Computed values

Formula, Case, Theory, Remark, Bader charge on Te at the site of attack [e], QTAIM charge of the leaving O atom [e], Atoms-in-molecules (AIM) net charge of the molecule's fluorine [e], Bader effective charge of the H atom that undergoes transfer [e]
non-crystalline TeO2, "reaction Te-O + HF → Te-F + H-O of one molecule with one Te-O bond, at one 1.89 Å bond picked for a low transition state, with the attacked Te bonded to 4 O, and the leaving O to 2 Te at an angle of 107° to the bond, at the transition state", r²SCAN+rVV10, a learned potential made the glass; the highest of 3 saddles, 2.34, -1.18, -0.80, 0.68